Simulation summary

## SiCl$_2$(ads) → SiCl(ads) + Cl(ads) on the Rh(100) surface
r²SCAN+rVV10//rev-vdW-DF2 results
remark: not checked against measurements
reaction energy (each species adsorbed separately): -1.54 eV

## the reaction Al(N(CH3)2)(iPr-amd)* → Al(N(CH3)2)* + iPr-amd* on Al-terminated NiAl(100), iPr-amd: N,N'-diisopropylacetamidinate
RPBE//rev-vdW-DF2 results
remark: this method puts whole depositions too far uphill
reaction energy (each species adsorbed separately): -0.88 eV

## the reaction NH2N* → NH2* + N* on Ir(100)
RPBE//rev-vdW-DF2 results
remark: not checked against measurements
reaction energy (each species adsorbed separately): -1.01 eV

## adsorbed Al(CH$_3$)I → adsorbed Al(CH$_3$) + adsorbed I on η2-CuAl(001) with Al/Cu termination, lattice axes labelled so that b < c < a
r²SCAN+rVV10//rev-vdW-DF2 results
remark: this method puts whole depositions too far uphill
reaction energy (each species adsorbed separately): 0.07 eV